With r2SCAN meta-GGA, we obtain for Ta2WC3 in P-3m1 a D(E) averaged from about 0.2 eV below to about 0.2 eV above E_F of 0.363 states/eV per atom.

Calculations on LiPdGa2 in Fm-3m (under biaxial strain of +2.4% in the (001) plane, other dimensions fixed) with GGA-PBEsol yield a lowest ω_opt(Γ) (< 0 if imaginary) of 125.1 cm^-1.